DFT results

Al1 Au1 in #11 was studied in RPBE + Boltzmann transport (remark: the same calculation in r2SCAN missed its lab check), where its electron mean free path at 295 K, as ρλ over the phonon-limited resistivity (xx, along a) equals 10.1 nm, its electron mean free path at 295 K, as ρλ over the phonon-limited resistivity (yy, along b) equals 10.3 nm, its electron mean free path at 295 K, as ρλ over the phonon-limited resistivity (zz) equals 11.8 nm, its current-weighted electron mean free path at 295 K (xx, along a) equals 10.7 nm, its current-weighted electron mean free path at 295 K (yy, along b) equals 11.6 nm and its current-weighted electron mean free path at 295 K (zz) equals 12.9 nm. Within PBEsol + Boltzmann transport, AuCu3-type LaSn₃ (remark: the same calculation in r2SCAN missed its lab check; the lattice has imaginary phonons at 295 K in one or more functionals) is found to have an electron mean free path at 295 K, as ρλ over the phonon-limited resistivity of 4.84 nm and a current-weighted electron mean free path at 295 K of 5.43 nm.